crystal & symmetry & theory & remark & energy of mixing from KAgCdSe2 and KAgCdS2 in the P2/c structure [meV/atom] \\
\hline
triclinic Ag2 Cd2 K2 S3 Se1 & P1, No. 1 & PBEsol & doubtful: the cell and its end members may not have kept one structure & 1.269 \\